First-principles data

Task: estimate the PBE result for SiGe [P21/m] (-2.4% biaxial strain in the (001) plane).
Answer: unit-cell parameter a 5.465 Å, unit cell dimension b 3.878 Å, c-axis length 8.043 Å, mass density 3.925 g/cm³, mean nearest-neighbour distance 2.377 Å and minimum first-shell coordination distance d_min of Si 2.352 Å

Task: estimate the PBE+D3(BJ) result for 1T-PdTe2.
Answer: unit-cell parameter a 4.045 Å, c-axis length 5.045 Å, mass density 8.400 g/cm³ and mean nearest-neighbour distance 2.710 Å
Experimentally, PdTe2 (P-3m1) has a = 4.035, c = 5.129 Å (Cd(OH)2 (C6) type, single crystal, X-ray diffraction) and a density of 8.3 g/cm³ (Cd(OH)2 (C6) type, single crystal, X-ray density).

Task: estimate the PBE result for FeCr2S2Se2 [C2/m, no. 12].
Answer: unit-cell parameter a 12.66 Å, unit cell dimension b 3.492 Å, c-axis length 6.188 Å, mass density 5.207 g/cm³, mean nearest-neighbour distance 2.437 Å and lattice parameter β (conventional cell) 117.1 degrees

Task: estimate the PBEsol result for TiMoRu6 [P-6m2, no. 187] ((11-20) in-plane biaxial strain of -0.8%).
Answer: unit-cell parameter a 5.427 Å, c-axis length 4.253 Å, mass density 11.39 g/cm³, mean nearest-neighbour distance 2.639 Å, minimum first-shell coordination distance d_min of Ti 2.629 Å and longest Ti–X distance (X = first-shell neighbor) 2.747 Å

Task: estimate the PBE result for HfGeZr2O8 [P-42m, no. 111].
Answer: unit-cell parameter a 5.091 Å, c-axis length 5.082 Å, mass density 7.080 g/cm³ and mean nearest-neighbour distance 1.972 Å

Task: estimate the rev-vdW-DF2 result for WSnSe4 [Pmn21, no. 31] (external pressure of 4 GPa).
Answer: unit-cell parameter a 3.506 Å, unit cell dimension b 6.812 Å, c-axis length 11.27 Å, mass density 7.633 g/cm³, mean nearest-neighbour distance 2.541 Å and minimum first-shell coordination distance d_min of Sn 2.710 Å

Q: What does PBEsol give for NbRuCo [Imma, no. 74] ((100) in-plane biaxial strain of +2%)?
A: The unit-cell parameter a is 4.707 Å, the unit cell dimension b is 5.081 Å, the c-axis length is 7.037 Å, the mass density is 9.983 g/cm³, the mean nearest-neighbour distance is 2.542 Å and the minimum first-shell coordination distance d_min of Co is 2.353 Å.

Q: What does PBEsol give for SnSiGeO6 [P1] (+0.8% biaxial strain in the (010) plane)?
A: The unit-cell parameter a is 4.933 Å, the unit cell dimension b is 5.161 Å, the c-axis length is 5.818 Å, the mass density is 4.008 g/cm³, the mean nearest-neighbour distance is 1.707 Å and the minimum first-shell coordination distance d_min of Sn is 1.943 Å.